Calculated properties

Compound; System; Theory; Remark; Result
amorphous Al2O3 with a surface OH density of 7.2 nm⁻²; "surface Al atom (bonded to 5 O; 3.6 Å below the adsorbate-free surface's top heavy atom) beside intact adsorbed Ti(OiPr)4, θ = 0.45 nm⁻²"; r2SCAN ΔSCF on r2SCAN+rVV10 geometries; "its lab check passed, but had no case like this; one small patch, and a learned potential made the glass; the surface is metastable, as it has a lower form; a bond of the surface opens"; "core-level Al 2p3/2 binding-energy shift (relative to the substrate's own line) 0.11 eV; initial-state part of the Al 2p3/2 shift (relative to the substrate's own line) -0.01 eV; final-state (screening) part of the Al 2p3/2 shift (relative to the substrate's own line) 0.12 eV"
F/AlN(0001) at θ = 0.75 F per surface Al; "surface Al atom (bonded to 3 N, and to N of the adsorbate; 1.7 Å below the adsorbate-free surface's top heavy atom) beside intact adsorbed pyridine, θ = 1.00 nm⁻²"; HSE06 ΔSCF on r2SCAN+rVV10 geometries; "its lab check passed, but had no case like this; the slab has an unscreened polarization field; the slab's own field lowers the top's lines by roughly 0.55 eV against the substrate's; a bond of the surface opens"; core-level Al 2p3/2 binding-energy shift (relative to the substrate's own line) 0.02 eV